First-principles data

formula & space group & case & method & remark & result \\
\hline
CaMg(PO4)F & C2/c & holes & r2SCAN+SOC & The holes are so heavy that they may hop rather than move in bands, which the calculation assumes & Seebeck coefficient at 900 K and a carrier concentration of 1e+18 cm⁻³ 895 uV/K; Seebeck coefficient at 900 K and a carrier concentration of 1e+19 cm⁻³ 697 uV/K; Seebeck coefficient at 900 K and a carrier concentration of 1e+20 cm⁻³ 499 uV/K; Seebeck coefficient at 900 K and a carrier concentration of 1e+21 cm⁻³ 300 uV/K \\
RbNa$_{2}$BO$_{3}$ & Pmmn, No. 59 & conduction-band electrons & r2SCAN+SOC & - & Seebeck coefficient at 900 K and a carrier concentration of 1e+18 cm⁻³ -539 uV/K; Seebeck coefficient at 900 K and a carrier concentration of 1e+19 cm⁻³ -343 uV/K; Seebeck coefficient at 900 K and a carrier concentration of 1e+20 cm⁻³ -160 uV/K \\
Sb2AsS2 & C2/m & holes & HSE06+SOC & - & Seebeck coefficient at 900 K and a carrier concentration of 1e+18 cm⁻³ 129 uV/K; Seebeck coefficient at 900 K and a carrier concentration of 1e+19 cm⁻³ 302 uV/K; Seebeck coefficient at 900 K and a carrier concentration of 1e+20 cm⁻³ 148 uV/K \\
Zn$_{6}$VO$_{4}$(PO$_{4}$)$_{3}$ & P1, No. 1 & free holes & r2SCAN+SOC & The holes are so heavy that they may hop rather than move in bands, which the calculation assumes & Seebeck coefficient at 900 K and a carrier concentration of 1e+18 cm⁻³ 820 uV/K; Seebeck coefficient at 900 K and a carrier concentration of 1e+19 cm⁻³ 622 uV/K; Seebeck coefficient at 900 K and a carrier concentration of 1e+20 cm⁻³ 423 uV/K; Seebeck coefficient at 900 K and a carrier concentration of 1e+21 cm⁻³ 226 uV/K \\
C2H4AgN5O5 & Cc & holes & HSE06+SOC & The holes are so heavy that they may hop rather than move in bands, which the calculation assumes & Seebeck coefficient at 900 K and a carrier concentration of 1e+18 cm⁻³ 819 uV/K; Seebeck coefficient at 900 K and a carrier concentration of 1e+19 cm⁻³ 620 uV/K; Seebeck coefficient at 900 K and a carrier concentration of 1e+20 cm⁻³ 422 uV/K; Seebeck coefficient at 900 K and a carrier concentration of 1e+21 cm⁻³ 222 uV/K \\
lithium germanide Li$_{7}$Ge$_{2}$ & Cmmm, No. 65 & free holes & HSE06+SOC & - & Seebeck coefficient at 900 K and a carrier concentration of 1e+18 cm⁻³ -8 uV/K; Seebeck coefficient at 900 K and a carrier concentration of 1e+19 cm⁻³ -8 uV/K; Seebeck coefficient at 900 K and a carrier concentration of 1e+20 cm⁻³ -8 uV/K; Seebeck coefficient at 900 K and a carrier concentration of 1e+21 cm⁻³ -11 uV/K \\
PbZrO3 & R-3 & holes & r2SCAN+SOC & - & Seebeck coefficient at 900 K and a carrier concentration of 1e+18 cm⁻³ 675 uV/K; Seebeck coefficient at 900 K and a carrier concentration of 1e+19 cm⁻³ 477 uV/K; Seebeck coefficient at 900 K and a carrier concentration of 1e+20 cm⁻³ 283 uV/K; Seebeck coefficient at 900 K and a carrier concentration of 1e+21 cm⁻³ 109 uV/K \\
BaCdP$_{2}$O$_{7}$ & P$\bar{1}$, No. 2 & conduction-band electrons & HSE06+SOC & - & Seebeck coefficient at 900 K and a carrier concentration of 1e+18 cm⁻³ -567 uV/K; Seebeck coefficient at 900 K and a carrier concentration of 1e+19 cm⁻³ -370 uV/K; Seebeck coefficient at 900 K and a carrier concentration of 1e+20 cm⁻³ -184 uV/K \\